Simulation summary

Calculations on Sr3Fe2O5 [Immm] (start: r²SCAN+U) with spin-polarised G0W0 from r2SCAN+U (with PBEsol+U's spin-orbit coupling added) yield a G0W0 band gap with spin-orbit coupling (r2SCAN+U starting point) of 1.84 eV, a splitting between majority- and minority-spin conduction band minima (r²SCAN+U+G0W0, SOC included) of 0.00 eV and a SOC-corrected offset of the lowest empty d level above the CBM in one-shot GW starting from r2SCAN+U of 1.75 eV.